When MnMo$_6$Te$_6$ [C2/m, #12] is calculated with r²SCAN+rVV10, the net magnetization is 0.37 μ_B/atom.
When TlYBeF6 [P21/m] is calculated with DFT-r2SCAN, the m$_h$ at 2° to [100] is 2.0 m_e, the hole effective mass along [010] is 2.5 m_e and the hole effective mass at 2° from the c* axis is 30 m_e.
When SrCaPt$_2$Zn [Imm2, #44] is calculated with DFT-r2SCAN, the bulk modulus B is 80 GPa.
When DyCu₃Ga₂ [P6/mmm] is calculated with DFT-r2SCAN, the d$_{NN}$(Cu–Ga) is 2.48 angstrom and the d$_{NN}$(Dy–Ga) is 3.03 angstrom.
We ran r²SCAN+rVV10 on LiMgInBr6 [P-31c] and found that its d$_{NN}$(Mg–Br) is 2.66 angstrom, its d$_{NN}$(In–Br) is 2.69 angstrom and its d$_{NN}$(Li–Br) is 2.79 angstrom.
When Sc$_2$TaRh$_9$ [P4/mmm, #123] is calculated with DFT-r2SCAN, the number of 3d electrons per scandium atom in filled states is 1.8, the centre of gravity of the occupied Sc 3d states with respect to the Fermi energy is -2.49 eV, the number of 5d electrons per tantalum atom in filled states is 3.7, the centre of gravity of the occupied Ta 5d states with respect to the Fermi energy is -3.34 eV, the number of 4d electrons per rhodium atom in filled states is 8.3 and the centre of gravity of the occupied Rh 4d states with respect to the Fermi energy is -2.67 eV.
We ran DFT-r2SCAN on VPd$_3$Au$_{12}$ [P4/mmm, #123] and found that its size of the spin moment per vanadium atom with spin-orbit interaction included is 2.54 μB.
We ran DFT-HSE06 on Cu$_2$MnO$_4$ [Fddd, #70] and found that its theoretical single-spin-channel band gap is 3.08 eV.